RPBE + transition-state theory with a kT/h prefactor gives a threefold-coordinated Si atom (C_3≡Si•) near the interface of SiO2 on polar 4H-SiC faces (0.8 Å into the 4H-SiC from interface 1, the Si face, (0001), of 4H-SiC against SiO2, total charge 0, reaction: Si• + H2 → Si-H + H) (remark: one path at one site in one model; the released atom ends up bonded, not free; the same calculation in HSE06 missed its lab check) a log10(k_forward [s⁻¹]), ZPE included, at 125 °C of 2.7, a log10(k_forward [s⁻¹]), ZPE included, at 400 °C of 7.1, a zero-point-corrected log10 of the reverse reaction rate in s⁻¹ at 125 °C of -6.0 and a zero-point-corrected log10 of the reverse reaction rate in s⁻¹ at 400 °C of 2.0.
r2SCAN + transition-state theory with a kT/h prefactor predicts that an O vacancy near the interface of a HfO2 and SiO2 bilayer on Si(110), HfO2 outermost (0.5 Å into the amorphous SiO2 from interface 1, the upper (110) face of Si against SiO2, total charge 0, reaction: Si-Si + H2 → Si-H + H-Si) (remark: one path at one site in one model; not checked against measurements) has a log10(k_forward [s⁻¹]), ZPE included, at 125 °C of -1.3, a log10(k_forward [s⁻¹]), ZPE included, at 400 °C of 4.7, a zero-point-corrected log10 of the reverse reaction rate in s⁻¹ at 125 °C of -9.9 and a zero-point-corrected log10 of the reverse reaction rate in s⁻¹ at 400 °C of -0.4.
HSE06 + transition-state theory with a kT/h prefactor gives an unsaturated bond on a Si atom bonded to three other Si atoms, close to the interface of Si2N2O on Si(001) (1.0 Å into the Si from interface 2, total charge +1, reaction: Si-H + H on an anion → bare Si + H2) (remark: one path at one site in one model; the H2 is bound to the site; this method missed its lab check) a log10(k_forward [s⁻¹]), ZPE included, at 125 °C of 4.5 and a log10(k_forward [s⁻¹]), ZPE included, at 400 °C of 8.2.
r2SCAN + transition-state theory with a kT/h prefactor gives ordinary oxygen site in the vicinity of the interface of amorphous Al2O3 on amorphous InGa3Zn2O8 (0.8 Å into the amorphous InGa3Zn2O8 from interface 2, total charge +1, reaction: O-H → H on another O, sought towards the channel's middle) (remark: one path at one site in one model; an end point may not be fully relaxed; a higher saddle may be missing; the path dips below its start; the reactants have a lower arrangement; not checked against measurements) a log10(k_forward [s⁻¹]), ZPE included, at 125 °C of 10.3 and a log10(k_forward [s⁻¹]), ZPE included, at 400 °C of 11.6.
RPBE + transition-state theory with a kT/h prefactor gives a Si dangling bond (backed by two Si and one Ge, a model of the Pb1 centre) near the interface of SiO2 on Si0.75Ge0.25(001) strained to Si (1.0 Å into the Si0.75Ge0.25 from interface 1, total charge 0, reaction: Si• + H2O → Si-OH + H) (remark: one path at one site in one model; the released atom ends up bonded, not free; an end point may not be fully relaxed; not checked against measurements) a log10(k_forward [s⁻¹]), ZPE included, at 125 °C of -10.0, a log10(k_forward [s⁻¹]), ZPE included, at 400 °C of -0.4, a zero-point-corrected log10 of the reverse reaction rate in s⁻¹ at 125 °C of -7.9 and a zero-point-corrected log10 of the reverse reaction rate in s⁻¹ at 400 °C of 0.8.
r2SCAN+rVV10 + transition-state theory with a kT/h prefactor predicts that a regular Si-O bond near the interface of SiO2 on the polar faces of GaN (1.3 Å into the amorphous SiO2 from interface 1, the Ga face, (0001), of GaN against SiO2, total charge 0, reaction: Si-O + H2O → Si-OH + H-O) (remark: one path at one site in one model; an end point may not be fully relaxed; more than one step, with one saddle converged; not checked against measurements) has a log10(k_forward [s⁻¹]), ZPE included, at 125 °C of -15.9 and a log10(k_forward [s⁻¹]), ZPE included, at 400 °C of -3.9.
HISS + transition-state theory with a kT/h prefactor predicts that V_O near the interface of an amorphous Al2O3 layer on bixbyite In2O3(001) (2.4 Å into the bixbyite In2O3 from interface 1, total charge +1, reaction: H in the O vacancy → the vacancy + H on a nearby anion) (remark: one path at one site in one model; not checked against measurements) has a log10(k_forward [s⁻¹]), ZPE included, at 125 °C of -11.9 and a log10(k_forward [s⁻¹]), ZPE included, at 400 °C of -1.5.
r2SCAN+rVV10 + transition-state theory with a kT/h prefactor predicts that a Si dangling bond (backed by three Si, a model of the Pb1 centre) near the interface of (001) silicon with a Si4O5N2 overlayer (1.0 Å into the Si from interface 2, total charge 0, reaction: Si-H + H2O → Si-OH + H2) (remark: one path at one site in one model; the bonds that change differ from those named; not checked against measurements) has a log10(k_forward [s⁻¹]), ZPE included, at 125 °C of -11.5 and a log10(k_forward [s⁻¹]), ZPE included, at 400 °C of -1.3.
r2SCAN + transition-state theory with a kT/h prefactor gives a Si dangling bond (backed by two O and one Si) near the interface of SiO2 on Si(001) (model 2) (0.9 Å into the amorphous SiO2 from interface 1, total charge 0, reaction: Si• + HF → Si-F + H) (remark: one path at one site in one model; a route with other bond changes is lower; the released atom ends up bonded, not free; an end point may not be fully relaxed; more than one step, with one saddle converged; not checked against measurements) a log10(k_forward [s⁻¹]), ZPE included, at 125 °C of 3.6 and a log10(k_forward [s⁻¹]), ZPE included, at 400 °C of 7.6.
HISS + transition-state theory with a kT/h prefactor gives a-Al2O3/a-InGaZn4O7 interface with a nearby oxygen vacancy (0.1 Å into the amorphous Al2O3 from interface 1, total charge +1, reaction: H in the O vacancy → the vacancy + H on a nearby anion) (remark: one path at one site in one model; not checked against measurements) a log10(k_forward [s⁻¹]), ZPE included, at 125 °C of -8.8, a log10(k_forward [s⁻¹]), ZPE included, at 400 °C of 0.3, a zero-point-corrected log10 of the reverse reaction rate in s⁻¹ at 125 °C of 1.6 and a zero-point-corrected log10 of the reverse reaction rate in s⁻¹ at 400 °C of 6.4.
r2SCAN+rVV10 + transition-state theory with a kT/h prefactor gives V_O near the a-HfO2/1L-MoS2 interface (1.1 Å into the amorphous HfO2 from interface 1, total charge +2, reaction: H in the O vacancy + H on a nearby anion → the vacancy + H2) (remark: one path at one site in one model; may include a change elsewhere in the stack; the reactants have a lower arrangement; not checked against measurements) a log10(k_forward [s⁻¹]), ZPE included, at 125 °C of 0.8 and a log10(k_forward [s⁻¹]), ZPE included, at 400 °C of 6.0.
RPBE + transition-state theory with a kT/h prefactor predicts that an O vacancy near the interface of amorphous HfO2 on amorphous SiO2 (0.3 Å into the amorphous HfO2 from interface 1, total charge 0, reaction: the O vacancy + H2 → 2 H on its cations) (remark: one path at one site in one model; the H2 is bound to the site; the reactants have a lower arrangement; not checked against measurements) has a log10(k_forward [s⁻¹]), ZPE included, at 125 °C of 11.0 and a log10(k_forward [s⁻¹]), ZPE included, at 400 °C of 12.0.
HISS + transition-state theory with a kT/h prefactor gives a regular Si-O bond near the interface of SiO2 on Si0.5Ge0.5(001) strained to Si (0.6 Å into the Si0.5Ge0.5 from interface 1, total charge 0, reaction: Si-O + H2 → Si-H + H-O) (remark: one path at one site in one model; the reactants have a lower arrangement; not checked against measurements) a log10(k_forward [s⁻¹]), ZPE included, at 125 °C of -17.6 and a log10(k_forward [s⁻¹]), ZPE included, at 400 °C of -4.9.
HSE06 + transition-state theory with a kT/h prefactor predicts that a near-interface N dangling bond with mixed back bonds (two Al, one Ga) for Si3N4 on polar-oriented Al0.25Ga0.75N (0.8 Å into the Al0.25Ga0.75N from interface 2, the N face, (000-1), of Al0.25Ga0.75N against Si3N4, total charge 0, reaction: N-H + H′2 → N-H′ + HH′) (remark: one path at one site in one model; an end point may not be fully relaxed; more than one step, with one saddle converged; not checked against measurements) has a log10(k_forward [s⁻¹]), ZPE included, at 125 °C of 3.1 and a log10(k_forward [s⁻¹]), ZPE included, at 400 °C of 7.3.
r2SCAN + transition-state theory with a kT/h prefactor gives a-Al2O3/a-In3GaZn2O8 interface with a nearby oxygen vacancy (1.4 Å into the amorphous Al2O3 from interface 2, total charge +2, reaction: H in the O vacancy + H on a nearby anion → the vacancy + H2) (remark: one path at one site in one model; the reactants have a lower arrangement; not checked against measurements) a log10(k_forward [s⁻¹]), ZPE included, at 125 °C of -0.9 and a log10(k_forward [s⁻¹]), ZPE included, at 400 °C of 5.0.
RPBE + transition-state theory with a kT/h prefactor predicts that Si DB with Si_2O backbonding near the Al2O3/Si(001) interface (0.6 Å into the Si from interface 1, the upper (001) face of Si against Al2O3, total charge 0, reaction: Si-H + H′2 → Si-H′ + HH′) (remark: one path at one site in one model; the same calculation in HSE06 missed its lab check) has a log10(k_forward [s⁻¹]), ZPE included, at 125 °C of -11.6, a log10(k_forward [s⁻¹]), ZPE included, at 400 °C of -1.4, a zero-point-corrected log10 of the reverse reaction rate in s⁻¹ at 125 °C of -11.6 and a zero-point-corrected log10 of the reverse reaction rate in s⁻¹ at 400 °C of -1.4.
r2SCAN + transition-state theory with a kT/h prefactor predicts that V_O near the a-SiO2/a-InGaZnO4 interface, model 2 (0.5 Å into the amorphous InGaZnO4 from interface 2, total charge 0, reaction: among the atoms of the O vacancy + H2, a step that breaks In-Si, Zn-O and H-H and forms In-O, In-O, In-O, In-H, Zn-O, Zn-O and Si-H) (remark: one path at one site in one model; a more direct path may be much lower; not checked against measurements) has a log10(k_forward [s⁻¹]), ZPE included, at 125 °C of -1.2, a log10(k_forward [s⁻¹]), ZPE included, at 400 °C of 4.8, a zero-point-corrected log10 of the reverse reaction rate in s⁻¹ at 125 °C of -13.6 and a zero-point-corrected log10 of the reverse reaction rate in s⁻¹ at 400 °C of -2.5.
HISS + transition-state theory with a kT/h prefactor predicts that Ge DB with Ge_2O backbonding near the Al2O3/Ge(001) interface (0.9 Å into the Ge from interface 1, the upper (001) face of Ge against Al2O3, total charge 0, reaction: Ge• + H2 → Ge-H + H) (remark: one path at one site in one model; the released atom ends up bonded, not free; not checked against measurements) has a log10(k_forward [s⁻¹]), ZPE included, at 125 °C of 3.4 and a log10(k_forward [s⁻¹]), ZPE included, at 400 °C of 7.5.
r2SCAN + transition-state theory with a kT/h prefactor gives ordinary oxygen site in the vicinity of the interface of amorphous HfO2 on amorphous InGaZnO4 (1.4 Å into the amorphous InGaZnO4 from interface 1, total charge +1, reaction: O-H → H on another O, sought towards the channel's middle) (remark: one path at one site in one model; not checked against measurements) a log10(k_forward [s⁻¹]), ZPE included, at 125 °C of 8.6 and a log10(k_forward [s⁻¹]), ZPE included, at 400 °C of 10.6.
r2SCAN+rVV10 + transition-state theory with a kT/h prefactor predicts that host Zn-O bond close to the interface of an amorphous HfO2 film on amorphous InGaZn4O7 (0.2 Å into the amorphous HfO2 from interface 1, total charge 0, reaction: among the atoms of Zn-O + HF, a step that breaks Zn-O, Zn-O, Hf-O, Hf-F, Hf-O, Hf-O, Hf-F, Hf-O and O-H and forms Ga-O, Hf-O, Hf-O, Hf-O, Hf-F, Hf-F and O-H) (remark: one path at one site in one model; a more direct path may be much lower; not checked against measurements) has a log10(k_forward [s⁻¹]), ZPE included, at 125 °C of -8.0, a log10(k_forward [s⁻¹]), ZPE included, at 400 °C of 0.8, a zero-point-corrected log10 of the reverse reaction rate in s⁻¹ at 125 °C of -2.7 and a zero-point-corrected log10 of the reverse reaction rate in s⁻¹ at 400 °C of 3.9.
r2SCAN + transition-state theory with a kT/h prefactor predicts that a Ga dangling bond (backed by three N) near the interface of Al2O3 on Al0.25Ga0.75N(0001) (0.9 Å into the Al0.25Ga0.75N from interface 1, the Ga face, (0001), of Al0.25Ga0.75N against Al2O3, total charge 0, reaction: Ga• + HF → Ga-F + H) (remark: one path at one site in one model; the released atom ends up bonded, not free; the reactants have a lower arrangement; not checked against measurements) has a log10(k_forward [s⁻¹]), ZPE included, at 125 °C of 5.6 and a log10(k_forward [s⁻¹]), ZPE included, at 400 °C of 8.8.
HSE06 + transition-state theory with a kT/h prefactor gives an unsaturated bond on a Si atom bonded to three N atoms, close to the interface of Si3N4 on the polar faces of GaN (5.1 Å into the amorphous Si3N4 from interface 2, the N face, (000-1), of GaN against Si3N4, total charge 0, reaction: Si-H + H′2 → Si-H′ + HH′) (remark: one path at one site in one model; a route with other bond changes is lower; not checked against measurements) a log10(k_forward [s⁻¹]), ZPE included, at 125 °C of -19.9, a log10(k_forward [s⁻¹]), ZPE included, at 400 °C of -6.3, a zero-point-corrected log10 of the reverse reaction rate in s⁻¹ at 125 °C of -19.9 and a zero-point-corrected log10 of the reverse reaction rate in s⁻¹ at 400 °C of -6.3.
r2SCAN + transition-state theory with a kT/h prefactor gives ordinary oxygen site in the vicinity of the interface of amorphous HfO2 on amorphous In2O3 (0.7 Å into the amorphous HfO2 from interface 2, total charge +1, reaction: O-H → H on another O, sought towards the channel's middle) (remark: one path at one site in one model; not checked against measurements) a log10(k_forward [s⁻¹]), ZPE included, at 125 °C of 3.9, a log10(k_forward [s⁻¹]), ZPE included, at 400 °C of 7.8, a zero-point-corrected log10 of the reverse reaction rate in s⁻¹ at 125 °C of 1.5 and a zero-point-corrected log10 of the reverse reaction rate in s⁻¹ at 400 °C of 6.4.
RPBE + transition-state theory with a kT/h prefactor predicts that a near-interface Si dangling-bond defect (two Ge neighbors, one O neighbor) in HfO2/SiO2/strained Si0.75Ge0.25(001) (lattice-matched in plane to Si) (0.4 Å into the Si0.75Ge0.25 from interface 4, the lower (001) face of Si0.75Ge0.25 against SiO2, total charge 0, reaction: Si-H → bare Si + H in a nearby bond) (remark: one path at one site in one model; the bonds that change differ from those named; the same calculation in HSE06 missed its lab check) has a log10(k_forward [s⁻¹]), ZPE included, at 125 °C of -18.9, a log10(k_forward [s⁻¹]), ZPE included, at 400 °C of -5.7, a zero-point-corrected log10 of the reverse reaction rate in s⁻¹ at 125 °C of 0.4 and a zero-point-corrected log10 of the reverse reaction rate in s⁻¹ at 400 °C of 5.7.